First-principles data

cubic GaAs, Pt_Ga defect, charge 0, spin 3/2, about Td symmetry, nucleus: As with 4 Ga at 2.45 to 2.46 Å, 10.12 Å from the atom with the most spin, mean of 12 alike
functional: r²SCAN on HSE06 geometries
remark: the ground state is unsure
quadrupole coupling constant e²qQ/h of ⁷⁵As: 1.16 MHz
integrated spin magnetization in the atom's Voronoi volume: 0.009 electrons